First-principles data

Formula & Symmetry & Functional & Enthalpy of mixing ΔH$_{mix}$ from the F-43m end members AlAs and AlP [meV atom⁻¹] \\
\hline
Al2AsP & P-4m2 & LAK & 10.23 \\